According to PBEsol, Cd2S2SeZn [I-4m2] (remark: without LO-TO splitting) has a highest optical phonon frequency at Γ of 294 cm-1.

According to PET-OMAD-S (machine-learned potential), half-Heusler MgPdSb (remark: without LO-TO splitting) has a highest optical phonon frequency at Γ of 224 cm-1.

According to PET-OMAD-S (machine-learned potential), AlAsBN [R3m] (remark: without LO-TO splitting) has a highest optical phonon frequency at Γ of 849 cm-1.

According to PET-OMAD-S (machine-learned potential), ordered Mg0.5Cd0.5Se [P3m1] (remark: without LO-TO splitting) has a highest optical phonon frequency at Γ of 290 cm-1.

According to PET-OMAD-S (machine-learned potential), WC-type hafnium monosulfide [P-6m2] (remark: without LO-TO splitting) has a highest optical phonon frequency at Γ of 323 cm-1.

At the LDA level, rock-salt scandium monosulphide [Fm-3m] (at 7.5 GPa) (remark: without LO-TO splitting) shows a highest optical phonon frequency at Γ of 376 cm-1.

According to PBEsol, MgS3Zn2 [I-4m2] (remark: without LO-TO splitting) has a highest optical phonon frequency at Γ of 386 cm-1.

According to r2SCAN, NbSi2Zr [R-3m] (remark: without LO-TO splitting) has a highest optical phonon frequency at Γ of 373 cm-1.